r2SCAN+rVV10 run on HoAsSe (Pnma) finished: G-modulus = 57 GPa, Young's modulus = 139 GPa
r2SCANh run on Cu16Cd8GeSi7Se24S8 (Cm, no. 8) finished: E_form = -0.6 eV/atom
r2SCAN run on La5In2Bi2 (Cmce, no. 64) finished: largest site-resolved magnetic moment = 0.14 Bohr magnetons, net magnetization = 0.04 T, magnitude of the spin polarisation of the Fermi-level density of states = 81 %, energy by which FM order is favored over the best competing order = 6 meV per magnetic atom
G0W0@r2SCAN run on α-zirconium disulfate finished: calculated smallest vertical QP gap minus fundamental QP gap (G₀W₀ without e–h interaction) = 0.02 eV